According to DFT-PBEsol, rhombohedral ordered InP0.75Sb0.25 (R3m, no. 160) has a bulk modulus of 58 GPa.

At the DFT-PBEsol level, Mg2CuInS4 (I-42m) shows a bulk modulus of 66 GPa.

At the PET-OMAD-S (machine-learned potential) level, PtPdAl2 (Fm-3m) shows a bulk modulus of 170 GPa.

At the DFT-PBEsol level, monoclinic Cu2HgSnSTe2Se (Cm, no. 8) shows a bulk modulus of 58 GPa.